Simulation summary

At the DFT-r2SCAN level, FeCoB amorphous alloy (atomic ratio Fe:Co:B = 68:20:12) (remark: a learned potential made the glass) shows a volumetric mass density of 7.701 g/cm^3, an average coordination number of 12.5, an average bond distance of 2.511 angstrom and a ΔE_form of 0.0417 eV/atom.

According to a learned potential, a-GeAsS (atomic ratio Ge:As:S = 35:25:40) has a volumetric mass density of 3.718 g/cm^3, a total atom concentration of 39.30 atoms/nm³ and an average coordination number of 2.931.

At the r²SCAN+rVV10 level, a-InGeSbSe (atomic ratio In:Ge:Sb:Se = 12:11:11:66) (remark: a learned potential made the glass) shows a volumetric mass density of 4.874 g/cm^3, a tensile modulus of 20.0 GPa, an average coordination number of 2.87, an average bond distance of 2.558 angstrom and a ΔE_form of -0.282 eV/atom.

At the r²SCAN+rVV10 level, a-Si–B–O–N (24.6 at.% Si, 13.2 at.% B, 48.5 at.% O and 13.7 at.% N) (remark: a learned potential made the glass) shows a volumetric mass density of 2.279 g/cm^3, a tensile modulus of 75.1 GPa, a mean coordination of the cations of 3.61, an average bond distance of 1.579 angstrom and a ΔE_form of -2.35 eV/atom.

According to r²SCAN+rVV10, a-GaSe (atomic ratio Ga:Se = 9:91) (remark: a learned potential made the glass) has a volumetric mass density of 4.295 g/cm^3, a tensile modulus of 13.5 GPa, an average bond distance of 2.375 angstrom and a ΔE_form of -0.0544 eV/atom.

According to r²SCAN+rVV10, a-Ca15.4Si13Al12.1O59.5 (remark: a learned potential made the glass) has a volumetric mass density of 2.843 g/cm^3, a tensile modulus of 82.7 GPa, a mean coordination of the cations of 4.84, an average bond distance of 2.034 angstrom and a ΔE_form of -3.23 eV/atom.

At the r²SCAN+rVV10 level, amorphous Si67Al33 oxynitride with 50% N (remark: a learned potential made the glass) shows a volumetric mass density of 2.904 g/cm^3, a tensile modulus of 172 GPa, a mean coordination of the cations of 4.08, an average bond distance of 1.749 angstrom and a ΔE_form of -2.01 eV/atom.

According to r²SCAN+rVV10, a-Si23B12.4O64.6 (remark: a learned potential made the glass) has a volumetric mass density of 2.078 g/cm^3, a tensile modulus of 44.0 GPa, a mean coordination of the cations of 3.65, an average bond distance of 1.546 angstrom and a ΔE_form of -2.83 eV/atom.

According to r²SCAN+rVV10, a-GeSeS (atomic ratio Ge:Se:S = 11:60:29) (remark: a learned potential made the glass) has a volumetric mass density of 3.545 g/cm^3, a tensile modulus of 11.0 GPa, an average coordination number of 2.23, an average bond distance of 2.292 angstrom and a ΔE_form of -0.00632 eV/atom.

At the r²SCAN+rVV10 level, amorphous B50Y32Al18 oxynitride with 20% N (remark: a learned potential made the glass) shows a volumetric mass density of 3.562 g/cm^3, a tensile modulus of 91.9 GPa, a mean coordination of the cations of 4.43, an average bond distance of 1.933 angstrom and a ΔE_form of -2.75 eV/atom.

At the r²SCAN+rVV10 level, a-Si–B–O–N (27.4 at.% Si, 14.1 at.% B, 24 at.% O and 34.6 at.% N) (remark: a learned potential made the glass) shows a volumetric mass density of 2.568 g/cm^3, a tensile modulus of 151 GPa, a mean coordination of the cations of 3.66, an average bond distance of 1.628 angstrom and a ΔE_form of -1.65 eV/atom.

At the r²SCAN+rVV10 level, amorphous In11Sn7S82 (remark: a learned potential made the glass) shows a volumetric mass density of 3.059 g/cm^3, a tensile modulus of 20.1 GPa, an average coordination number of 2.76, an average bond distance of 2.377 angstrom and a ΔE_form of -0.177 eV/atom.

At the r²SCAN+rVV10 level, a-Si20.5La12.8Sr3.3O63.4 (remark: a learned potential made the glass) shows a volumetric mass density of 4.267 g/cm^3, a tensile modulus of 71.8 GPa, a mean coordination of the cations of 5.46, an average bond distance of 2.167 angstrom and a ΔE_form of -3.34 eV/atom.

According to DFT-r2SCAN, a-WTaBN (atomic ratio W:Ta:B:N = 53:5:37:5) (remark: a learned potential made the glass) has a volumetric mass density of 15.26 g/cm^3, an average coordination number of 10.8, an average bond distance of 2.564 angstrom and a ΔE_form of -0.0135 eV/atom.

According to r²SCAN+rVV10, amorphous As23Se77 (remark: a learned potential made the glass) has a volumetric mass density of 4.329 g/cm^3, a tensile modulus of 13.1 GPa, an average coordination number of 2.23, an average bond distance of 2.401 angstrom and a ΔE_form of 0.0155 eV/atom.

At the DFT-r2SCAN level, a-WMoSiB (atomic ratio W:Mo:Si:B = 32:18:10:40) (remark: a learned potential made the glass) shows a volumetric mass density of 11.70 g/cm^3, an average coordination number of 10.6, an average bond distance of 2.533 angstrom and a ΔE_form of -0.00756 eV/atom.

According to r²SCAN+rVV10, a-Ga2Ge2Sb3S3 (remark: a learned potential made the glass) has a volumetric mass density of 4.805 g/cm^3, a tensile modulus of 47.3 GPa, an average coordination number of 3.33, an average bond distance of 2.534 angstrom and a ΔE_form of -0.211 eV/atom.

According to r²SCAN+rVV10, amorphous 90.7SiO2-9.3Li2O (mol%) (remark: a learned potential made the glass) has a volumetric mass density of 2.272 g/cm^3, a tensile modulus of 68.7 GPa, a mean coordination of the cations of 3.96, an average bond distance of 1.682 angstrom and a ΔE_form of -2.90 eV/atom.

At the r²SCAN+rVV10 level, a-Pb20.6Bi6.2Si4.1Te10.3O58.8 (remark: a learned potential made the glass) shows a volumetric mass density of 7.094 g/cm^3, a tensile modulus of 29.0 GPa, a mean coordination of the cations of 4.41, an average bond distance of 2.220 angstrom and a ΔE_form of -1.45 eV/atom.

According to DFT-r2SCAN, CuLaAl amorphous alloy (atomic ratio Cu:La:Al = 55:31:14) (remark: a learned potential made the glass) has a volumetric mass density of 6.655 g/cm^3, an average coordination number of 11.3, an average bond distance of 3.008 angstrom and a ΔE_form of -0.171 eV/atom.

According to a learned potential, a-As3TeSe has a volumetric mass density of 4.744 g/cm^3, a total atom concentration of 33.12 atoms/nm³ and an average coordination number of 2.63.

According to r²SCAN+rVV10, amorphous Al50Si28Y12B10 oxynitride with 30% N (remark: a learned potential made the glass) has a volumetric mass density of 3.199 g/cm^3, a tensile modulus of 138 GPa, a mean coordination of the cations of 4.37, an average bond distance of 1.858 angstrom and a ΔE_form of -2.55 eV/atom.

At the r²SCAN+rVV10 level, a-Zr16.3Ti11.4Nb4.9O67.5 (remark: a learned potential made the glass) shows a volumetric mass density of 4.756 g/cm^3, a tensile modulus of 111 GPa, a mean coordination of the cations of 6.02, an average bond distance of 2.045 angstrom and a ΔE_form of -3.39 eV/atom.

At the r²SCAN+rVV10 level, a-SiTe (remark: a learned potential made the glass) shows a volumetric mass density of 4.091 g/cm^3, a tensile modulus of 28.8 GPa, an average coordination number of 3.02, an average bond distance of 2.486 angstrom and a ΔE_form of 0.0681 eV/atom.